Simulation summary

Formula & Space group & Case & Theory & Result \\
\hline
SnSe & P63mc & (10-10) surface & DFT (r2SCAN) & E_surf 0.09 J/m2 \\
Si41C39 & P-4 & temperature: 900, bands: hse06, carriers: holes, doping: 19 & r²SCAN's bands fitted to HSE06's (with spin-orbit coupling) & band gap used in the calculation (HSE06 with spin-orbit coupling) 1.82 eV \\
CuGaGeSiAs4 & I-4 & - & DFT (r2SCAN) & rigidity modulus 48 GPa; Young's modulus 120 GPa \\
Ba3Lu2YInO9 & R3 & - & DFT (r2SCAN) & theoretical density 7.14 g/cm^3; energy above the convex hull of competing phases 1 meV atom⁻¹; cohesive energy 6.11 eV/atom \\
AgMgF5(100) surface & C2/c & - & DFT (r2SCAN) & ionization potential 8.97 eV \\
LuHf3Be4Ge4(11-21) surface & P-6m2 & - & DFT (PBEsol) & E_surf 1.98 J/m2 \\
MgRuB4 & Pbam & - & r²SCAN+rVV10 & net magnetization 0.00 μ_B/atom \\
ScZrAl6 & Fm-3m & spin-orbit: if heavy & phonons alone in r²SCAN, at 300 K & resistivity due to electron-phonon scattering at 300 K 10.87 μΩ-cm; electronic mean free path ℓ at T = 300 K from r²SCAN, with any spin–orbit coupling correction included 15.1 nm \\
RbZnIn2P3 & Ama2 & - & DFT (r2SCAN) & E_f -0.43 eV/atom \\
Mg5Cd2Ga(211) surface & I4/mcm & - & DFT (r2SCAN) & E_surf 0.66 J/m2 \\
Tc3N & P63/mmc & - & DFT (r2SCAN) & theoretical density 10.70 g/cm^3; cohesive energy 6.04 eV/atom; density of states at the Fermi level 0.645 per eV per atom \\
Cd4Sb4AsP3 & C2 & temperature: 600, doping: 19 & a constant relaxation time in r²SCAN with spin-orbit coupling & CRTA Seebeck coefficient α at 600 K for 10¹⁹ cm⁻³ electron doping -392 μV K⁻¹; S (p = 10¹⁹ cm⁻³, T = 600 K, constant τ) 343 μV K⁻¹ \\